{"formula": "tetragonal Pt3MoTi4", "sg": "P4/mmm", "xc": "DFT-PBEsol", "formation energy per atom [eV/atom]": -0.7}
{"formula": "rhombohedral CuCo3MoTa", "sg": "R3m", "xc": "DFT-r2SCAN", "formation energy per atom [eV/atom]": 0.0}
{"formula": "monoclinic BiCu3Se4", "sg": "C2/m", "xc": "PET-OMAD-S (machine-learned potential)", "formation energy per atom [eV/atom]": -0.1}
{"formula": "tetragonal Co5Rh3", "sg": "I-4m2", "xc": "PET-OMat-S (machine-learned potential)", "formation energy per atom [eV/atom]": 0.1}
{"formula": "pyrochlore Lu2V2O7", "sg": "Fd-3m", "case": "spins ferromagnetic", "xc": "DFT-r2SCAN", "formation energy per atom [eV/atom]": -3.3}
{"formula": "orthorhombic PtPd3Mo4", "sg": "Fmm2", "xc": "DFT-PBEsol", "formation energy per atom [eV/atom]": -0.1}
{"formula": "monoclinic LaAg2SbTe3S", "sg": "Pm", "xc": "DFT-r2SCAN", "formation energy per atom [eV/atom]": -0.7}
{"formula": "tetragonal Ni2Fe3", "sg": "I4/mmm", "xc": "WC", "remark": "doubtful: it includes the strain energy of another functional's geometry", "formation energy per atom [eV/atom]": 0.0}
{"formula": "tetragonal NiK2Cl4", "sg": "I4/mmm", "xc": "DFT-HSE06", "remark": "doubtful: it includes the strain energy of another functional's geometry", "formation energy per atom [eV/atom]": -1.7}
{"formula": "tetragonal TiZr4C4", "sg": "I4/m", "xc": "DFT-HSE06", "remark": "doubtful: it includes the strain energy of another functional's geometry", "formation energy per atom [eV/atom]": -0.9}
{"formula": "monoclinic Ta5MgO12", "sg": "C2", "xc": "DFT-r2SCAN", "formation energy per atom [eV/atom]": -2.8}
{"formula": "tetragonal OsBeSi", "sg": "I4mm", "xc": "DFT-PBEsol", "formation energy per atom [eV/atom]": -0.5}
{"formula": "orthorhombic MnCa3N3", "sg": "Cmcm", "xc": "DFT-PBEsol", "remark": "not the ground state", "formation energy per atom [eV/atom]": -1.0}
{"formula": "cubic CoBaNaH6", "sg": "F-43m", "xc": "RPA@r2SCAN", "formation energy per atom [eV/atom]": -0.4}
{"formula": "Al2PAs", "sg": "P-3m1", "xc": "DFT-HSE06", "remark": "doubtful: it includes the strain energy of another functional's geometry", "formation energy per atom [eV/atom]": -0.4}
{"formula": "tetragonal GeSc2S4", "sg": "I-4m2", "xc": "PET-OMAD-S (machine-learned potential)", "formation energy per atom [eV/atom]": -1.4}